Simulation summary

r2SCAN+rVV10 predicts that a (101)-oriented LuHfH4 surface in P4/mmm has a specific surface energy of 1.51 J/m².